{"compound": "wurtzite Al₀.₇₅Sc₀.₂₅N with Si on 2.08% of the cation sites and C on 2.08% of the anion sites", "system": "σ = 0, single SQS configuration, Al₃₅Sc₁₂SiCN₄₇", "method": "r2SCAN+rVV10", "mean atomic charge of Al from Bader analysis [e]": 2.49, "mean atomic charge of Sc from Bader analysis [e]": 1.89, "mean atomic charge of Si from Bader analysis [e]": 3.06, "mean atomic charge of N from Bader analysis [e]": -2.34, "mean atomic charge of C from Bader analysis [e]": -3.02}
{"compound": "[Si(H₂SiO₄)(OH)₃]- (solvent: water)", "system": "tetrahedral, singlet, ligand bound by 1 O, protonated at O ×2; ligand, in any protonation state: silicate", "method": "B3LYP-D4/C-PCM with 12 explicit outer waters", "average Si–O bond distance to the ligand [Å]": 1.616, "average Si–O(hydroxide) bond length [Å]": 1.638, "nHB donated to outer-shell waters": 5, "hydrogen-bond number NHB (donor: outer waters, acceptor: solute)": 7}